Simulation summary

Task: estimate the r2SCAN result for the (110) face of CoNiZn₂ (Fm3̄m) (4.0 Å thick film) (remark: doubtful).
Answer: work function Φ 4.33 eV

Task: estimate the HSEsol result for the (110) surface of Ca5Zn4Ge (P4/mmm) (10.1 Å film).
Answer: work function Φ 3.18 eV